DFT results

Within r²SCAN+rVV10, ferroelectric ZrO2 (space group Pca2_1) doped with aluminum at 12.5% of the cation sites in clusters of neighboring atoms and compensated by vacancies at 3.12% of the oxygen sites (Zr28Al4O62 periodic cell, no epitaxial constraint, relaxed lattice) is found to have a mean Born effective charge of Al of 3.28 e, a mean Born effective charge of Zr of 5.28 e and a mean Born effective charge of O of -2.59 e.